1. HfIrAl$_2$ in Cmcm: hybrid DFT (HSE06) electronic density of states near the Fermi level (within about 0.2 eV) 0.316 states/eV per atom
2. Hf$_2$Zr$_5$NbN$_8$ in P2/m, neutral Nb-on-Zr antisite defect ($\mathrm{Nb_{Zr}}$) (site 2 of 2), 32 atoms/cell: hybrid DFT (HSE06) electronic density of states near the Fermi level (within about 0.4 eV) 0.276 states/eV per atom
3. InAlTe$_3$ in P2$_1$/c, (010) slab, 8.1 Å thick: hybrid DFT (HSE06) EA 4.00 eV
4. Ni6In2N in P4/mmm: DFT (r2SCAN) electronic density of states near the Fermi level (within about 0.4 eV) 0.717 states/eV per atom
5. Hf$_2$O in Pnnm: optB88-vdW calculated energy band gap 0.00 eV
6. Y2MoWAs6 in Pm: PBE0 calculated energy band gap 0.59 eV
7. Li2BaMg2Si2 in R-3m, Ga substituting for Li, 1 in 14: BLYP electronic density of states near the Fermi level (within about 0.4 eV) 0.149 states/eV per atom
8. TiPtAl in P6$_3$/mmc, Ge substitutional on Al ($\mathrm{Ge_{Al}}$), substitution level 1/12: BEEF-vdW electronic density of states near the Fermi level (within about 0.4 eV) 0.764 states/eV per atom
9. LaScPd$_{10}$Ge$_4$ in C2/m: optB88-vdW (remark: doubtful: it includes the strain energy of another functional's geometry) enthalpy of formation -0.55 eV per atom
10. CuAu-ordered CuInS2 in P-4m2, As substituting for In, 1 in 8: r2SCAN-L calculated largest gap near E$_F$ 0.620 eV, calculated HOMO-LUMO energy gap ΔE$_{HL}$ 0.620 eV [measured: undoped CuInS2 (chalcopyrite, I-42d): band gap = 1.5 eV]
11. Sn2GeSi9 in P3m1: LAK electronic density of states near the Fermi level (within about 0.4 eV) 0.064 states/eV per atom
12. CaY3Bi4 in P2/c, (110) surface, 11.2 Å film: HSEsol work function 4.56 eV
13. TaCo$_3$ in I4/mmm: DFT (PBEsol) electronic density of states near the Fermi level (within about 0.4 eV) 1.210 states/eV per atom, spin polarization around the Fermi energy -28.14 %, maximum atom-resolved spin moment 0.898 Bohr magnetons
14. Ti2RuAl3 in P63/mmc, (10-10) surface, 8.8 Å film: DFT (r2SCAN) ⟨d$_{NN}$⟩ 2.624 Å, slab thickness between the outermost nuclei 7.636 Å, minimum atomic pair distance r$_{min}$ 2.485 Å
15. Ba$_2$CuZn in R3m, (11-20) slab, 6.7 Å thick: vdW-DF (remark: doubtful: it includes the strain energy of another functional's geometry) surface energy per unit area 0.71 J/m²
16. SrCa$_2$Te$_3$ in P-3m1, P substitutional on Te ($\mathrm{P_{Te}}$) (next to 6 Ca), 16.7% P doping: DSH (remark: doubtful) calculated largest gap near E$_F$ 1.283 eV
17. Co$_6$ZrSi$_4$ in P-6m2, neutral vacant Co site ($\mathrm{Va_{Co}}$) (12-fold site), 33 atoms/cell: r2SCAN+rVV10 electronic density of states near the Fermi level (within about 0.4 eV) 0.588 states/eV per atom
18. Cu$_2$Sb$_3$ in R-3c, (10-10) slab, 8.1 Å thick: HISS (remark: doubtful: it includes the strain energy of another functional's geometry) surface energy per unit area 0.42 J/m²
19. V$_4$O$_9$Br in Cm, intermediate pair: r2SCANh calculated largest gap near E$_F$ 1.049 eV, calculated HOMO-LUMO energy gap ΔE$_{HL}$ 0.487 eV, net spin magnetisation per cell 2 Bohr magnetons, maximum atom-resolved spin moment 0.761 Bohr magnetons
20. CoPtPdNi in I-4m2: PBEsol+DMFT maximum long-time d-shell magnetic moment in the paramagnetic phase 1.696 Bohr magnetons, max. instantaneous d moment 1.943 Bohr magnetons, quasiparticle mass enhancement factor m*/m$_b$ 4.041
21. Mo$_3$SeS$_3$Te$_2$ in Cm: r2SCAN+rVV10 density ρ 6.402 g/cm^3, ⟨d$_{NN}$⟩ 2.493 Å, cell parameter a 13.19 Å, lattice constant b 3.317 Å, cell length c 10.08 Å, lattice angle β of the conventional cell 122.4 degrees
22. Li$_5$AlS$_4$ in P2$_1$/m, Ge substitutional on Al ($\mathrm{Ge_{Al}}$), substitution level 1/4: hybrid DFT (HSE06) calculated largest gap near E$_F$ 2.128 eV, calculated HOMO-LUMO energy gap ΔE$_{HL}$ 0.813 eV, net spin magnetisation per cell 1 Bohr magnetons, maximum atom-resolved spin moment 0.199 Bohr magnetons
23. K$_2$H$_6$SnO$_6$ in R-3, neutral vacant H site ($\mathrm{Va_{H}}$), 60 atoms/cell: hybrid DFT (HSE06) calculated largest gap near E$_F$ 3.417 eV, calculated HOMO-LUMO energy gap ΔE$_{HL}$ 3.417 eV, net spin magnetisation per cell 1 Bohr magnetons, maximum atom-resolved spin moment 0.816 Bohr magnetons
24. Sr$_2$ZnSeO$_6$ in Fm-3m: hybrid DFT (HSE06) m$_e$* 0.26 m0
25. FeRhCo2N in P2/m, P substituting for N, 1 in 6: DFT (r2SCAN) ΔE$_{sub}$ 1.34 eV
26. Ga$_7$P$_4$As$_3$ in Imm2, Al substitutional on Ga ($\mathrm{Al_{Ga}}$) (next to 3 As and 1 P), substitution level 1/14: hybrid DFT (HSE06) calculated largest gap near E$_F$ 1.992 eV, calculated HOMO-LUMO energy gap ΔE$_{HL}$ 1.992 eV
27. Na2Sb2Se3S in Pm: LAK (remark: doubtful: it includes the strain energy of another functional's geometry) enthalpy of formation -0.67 eV per atom
28. C14 Be2W in P63/mmc, Ta substituting for W, 1 in 12: HISS electronic density of states near the Fermi level (within about 0.4 eV) 0.178 states/eV per atom
29. TaAl$_7$ in Fm-3m, neutral Al-on-Ta antisite defect ($\mathrm{Al_{Ta}}$), supercell size: 64 atoms, chemical potential limit: Al-rich: DFT (PBEsol) (remark: doubtful) formation energy -0.47 eV
30. SiC2N4 in Pn-3m, Re substituting for Si, 1 in 8: hybrid DFT (HSE06) calculated largest gap near E$_F$ 1.692 eV, calculated HOMO-LUMO energy gap ΔE$_{HL}$ 1.107 eV, net spin magnetisation per cell 1 Bohr magnetons, maximum atom-resolved spin moment 0.327 Bohr magnetons
31. Rb$_2$CrH$_5$ in P4/mmm, Ni substitutional on Cr ($\mathrm{Ni_{Cr}}$), substitution level 1/4: hybrid DFT (HSE06) (remark: not the ground state) ΔE$_{sub}$ -0.13 eV
32. VIrAl$_2$ in Fm-3m, (110) slab, 6.4 Å thick: HLE17 magnetic moment 0.82 μB per atom